Computed values

Within transition-state theory on rev-vdW-DF2//r²SCAN+rVV10, (benzene)(1,3-cyclohexadiene)ruthenium adsorbed on amorphous SiO2 with 4.1 OH per nm² (1.45 nm² cell, gas at 10 Pa) (remark: not checked against measurements; one patch of a glass that a learned potential made; the slab has a lower form) is found to have a log10 of the fractional coverage of physisorbed or chemisorbed intact molecules in equilibrium with the gas at 250 °C, not counting reactions of -5.7.

Within DFT-r2SCAN, one Na interstitial in carbon-doped oxide (SiCOH) with a methyl-to-Si ratio of 1/3 (charge: 0, configurational average over supercells) (remark: the glass is a bond-switching model; charge or spin leaves the guest in some cells) is found to have a q$_{Bader}$(Na) at the migration saddle of 0.63 e, a total magnetic moment at the transition state of migration of 1 μ_B, a shortest interatomic distance to Na at the migration transition state of 2.43 Å and an E$_{strain}$ of the glass (transition state of migration) of 0.18 eV.

An In atom (neighbours O at 2.15, 2.17, 2.17, 2.21, 2.24 and 2.31 Å; nearest metal Zn at 3.14 Å; 4.86 Å from the defect) at an O vacancy (charge +1; the missing O was bonded to 2 In and 1 Ga; nearest metals Ga at 1.7 Å, In at 2.2 Å, In at 2.4 Å, Ga at 3.2 Å and Zn at 3.4 Å) in a-In–Ga–Zn–O with cation ratio In:Ga:Zn = 3:1:2 was studied in LAK on r²SCAN geometries (remark: not checked against measurements; a learned potential made the glass; it may ionize in a larger cell; the isotropic part lacks core polarization; this form is never the stable one in HSE06), where its A$_{iso}$(¹¹⁵In) equals 52.7 MHz, its smallest-magnitude eigenvalue of the In-115 hyperfine matrix equals 51.0 MHz, its A$_{mid}$(¹¹⁵In) (hyperfine principal value of intermediate magnitude) equals 51.3 MHz and its ¹¹⁵In hyperfine coupling tensor principal component (largest in magnitude) equals 56.0 MHz.

Within ωB97M-V//ωB97X-D3(BJ), gaseous Ni(CO)2(PF3) (name: dicarbonyl(trifluorophosphine)nickel) is found to have a proportion of Ni 3d character in the vertically ionised molecular orbital of 84 %, a proportion of Ni 4s character in the vertically ionised molecular orbital of 6 % and an RMS radius of the orbital vacated by vertical ionization of 1.0 Å.